At the PBEsol level, Ag$_{2}$CuAl$_{3}$ [P3m1, No. 156] (remark: without LO-TO splitting) shows a highest zone-center phonon frequency of 343 cm⁻¹.
At the PBEsol level, GaAl$_{2}$SbP$_{2}$ [Cm, No. 8] (remark: without LO-TO splitting) shows a highest zone-center phonon frequency of 435 cm⁻¹.